## tetragonal Co2Hf3Rh (P4/mmm), Fe substituting for Co, 1 in every 8 substituted
AM05 results
density of electronic states g(E) within roughly 0.4 eV on either side of the Fermi level: 0.919 states/eV per atom
spin polarisation near the Fermi level: -1.33 %

## trigonal AgAl3Ni2 (P3m1), neutral missing Al atom (site 2 of 3), 24-atom simulation cell
GGA-PBEsol results
density of electronic states g(E) within roughly 0.4 eV on either side of the Fermi level: 0.558 states/eV per atom

## hexagonal N4TaW3 (P-6m2)
v2-sregTM results
density of electronic states g(E) within roughly 0.4 eV on either side of the Fermi level: 0.438 states/eV per atom

## Ti4BiN2S (P-6m2)
HSE results
density of electronic states g(E) within roughly 0.4 eV on either side of the Fermi level: 0.372 states/eV per atom

## trigonal NbTaTi (P3m1)
r2SCAN+SOC results
density of electronic states g(E) within roughly 0.4 eV on either side of the Fermi level: 1.353 states/eV per atom

## tetragonal RhTaZn2 (P4mm), neutral missing Ta atom, 32-atom simulation cell
HISS results
density of electronic states g(E) within roughly 0.4 eV on either side of the Fermi level: 0.325 states/eV per atom

## rhombohedral N8Sc3Zr5 (R-3m), C substituting for N (next to 3 Sc and 3 Zr), 1 in every 16 substituted
GGA-PBEsol results
density of electronic states g(E) within roughly 0.4 eV on either side of the Fermi level: 0.251 states/eV per atom

## cubic IrNb3 (Pm-3n), Mn substituting for Ir, 1 in every 8 substituted
r²SCAN results
density of electronic states g(E) within roughly 0.4 eV on either side of the Fermi level: 0.650 states/eV per atom

## hexagonal SnTi2 (P6_3/mmc), W substituting for Ti (11-fold site), 1 in every 24 substituted
GGA-PBEsol results
density of electronic states g(E) within roughly 0.4 eV on either side of the Fermi level: 0.959 states/eV per atom

## Zr6PtIn (Pm-3), Hf substituting for Zr, 1 in 24
HSE results
density of electronic states g(E) within roughly 0.4 eV on either side of the Fermi level: 0.745 states/eV per atom

## BaAuCu (P-6m2), Li substituting for Au, 1 in 8
GGA-PBEsol results
density of electronic states g(E) within roughly 0.4 eV on either side of the Fermi level: 0.433 states/eV per atom

## tetragonal Mn3Nb2Ta (P4/mmm), neutral missing Mn atom (next to 4 Nb and 4 Ta), 24-atom simulation cell
HSE12s results
density of electronic states g(E) within roughly 0.4 eV on either side of the Fermi level: 0.305 states/eV per atom

## D019 Ir3W, Mg substituting for Ir, 1 in every 18 substituted
HSE results
density of electronic states g(E) within roughly 0.4 eV on either side of the Fermi level: 0.419 states/eV per atom

## orthorhombic NiSi (Pmmn)
DFT-LDA results
density of electronic states g(E) within roughly 0.4 eV on either side of the Fermi level: 0.289 states/eV per atom

## trigonal In2Mg6Pt (P31m)
mBEEF results
density of electronic states g(E) within roughly 0.4 eV on either side of the Fermi level: 0.353 states/eV per atom

## orthorhombic Co4NiPtW2 (Cmmm)
r²SCAN results
density of electronic states g(E) within roughly 0.4 eV on either side of the Fermi level: 0.869 states/eV per atom
alloy formation enthalpy from the P4/mmm parent compounds WCo2Pt and WCo2Ni: -3.101 meV per atom

## orthorhombic Ca2PdZn7 (C222), Y substituting for Ca, 1 in every 6 substituted
r²SCAN results
remark: doubtful
density of electronic states g(E) within roughly 0.4 eV on either side of the Fermi level: 0.389 states/eV per atom

## TaNb3W5 (Imm2)
r2SCAN-L results
density of electronic states g(E) within roughly 0.4 eV on either side of the Fermi level: 0.667 states/eV per atom

## rhombohedral CuLaO3 (R-3c), Lu substituting for La, 1 in every 8 substituted
DFT-LDA results
density of electronic states g(E) within roughly 0.4 eV on either side of the Fermi level: 0.282 states/eV per atom

## hexagonal ordered YTe0.5S0.5 (P6_3/mmc)
HSE results
density of electronic states g(E) within roughly 0.4 eV on either side of the Fermi level: 0.269 states/eV per atom

## W2Co3Cu2Ni (C2)
GGA-PBEsol results
density of electronic states g(E) within roughly 0.4 eV on either side of the Fermi level: 0.606 states/eV per atom
alloy formation enthalpy from the R32 parent compounds W2Co3Ni3 and W2Co3Cu3: -8.649 meV per atom

## orthorhombic La5OSi3 (Fmmm), S substituting for O, 1 in every 4 substituted
HSE12s results
remark: doubtful: the cells may differ in a second way, such as a distortion that only some of them made, so their differences needn't come from the stated change
density of electronic states g(E) within roughly 0.4 eV on either side of the Fermi level: 0.654 states/eV per atom

## Sc6GeS5 (C2/m), P substituting for S (site 3 of 3), 1 in 20
r²SCAN results
density of electronic states g(E) within roughly 0.4 eV on either side of the Fermi level: 0.430 states/eV per atom

## monoclinic Ag2Au5Cu (C2/m), neutral Ag antisite on the Au site (next to 8 Au and 4 Cu), 32-atom simulation cell
vdW-DF results
density of electronic states g(E) within roughly 0.4 eV on either side of the Fermi level: 0.276 states/eV per atom

## tetragonal AlNTi (I-4m2), Zr substituting for Ti, 1 in every 10 substituted
r2SCAN+rVV10 results
density of electronic states g(E) within roughly 0.4 eV on either side of the Fermi level: 0.479 states/eV per atom

## rhombohedral S2Ta (R-3m)
HSE results
density of electronic states g(E) within roughly 0.4 eV on either side of the Fermi level: 0.395 states/eV per atom

## Pt4Pd4Bi (I4/mmm), neutral Pd vacancy, 27-atom cell
HSE results
density of electronic states g(E) within roughly 0.4 eV on either side of the Fermi level: 0.674 states/eV per atom

## A15 GeNb3
DFT-LDA results
density of electronic states g(E) within roughly 0.4 eV on either side of the Fermi level: 1.117 states/eV per atom

## Ru2Co3Ni (Pm), neutral B interstitial, 36-atom cell
GAM results
density of electronic states g(E) within roughly 0.4 eV on either side of the Fermi level: 1.142 states/eV per atom
spin polarisation near the Fermi level: -30.26 %
total spin moment per cell: 38.67 μ_B
largest atomic spin magnetic moment: 1.917 μ_B

## ZrPtSe2Te2 (P-3m1), neutral Se vacancy, 24-atom cell
r2SCAN+SOC results
density of electronic states g(E) within roughly 0.4 eV on either side of the Fermi level: 0.369 states/eV per atom

## orthorhombic Al7Co2GeMn6 (Amm2), short dopant–dopant distance
r2SCAN+rVV10 results
density of electronic states g(E) within roughly 0.4 eV on either side of the Fermi level: 0.473 states/eV per atom
spin polarisation near the Fermi level: -20.49 %
total spin moment per cell: 31.93 μ_B
largest atomic spin magnetic moment: 2.952 μ_B

## Ge5Se6 (C2/m)
mBEEF results
density of electronic states g(E) within roughly 0.4 eV on either side of the Fermi level: 0.394 states/eV per atom